First-principles data

crystal  symmetry  system  method  lowest optical phonon at the zone centre (negative if imaginary) [cm⁻¹]
TaTiRu3  Cmcm  -  PBEsol  72.05
MgHg4Se2Te3  R3m  -  r2SCAN  15.16
Sn₃S₂Se₄  P3̄m1, trigonal  on the lattice of Zr3S2Se4  rVV10  20.87
MgPb₃S₃Se  R3m, rhombohedral  -  PBEsol  40.76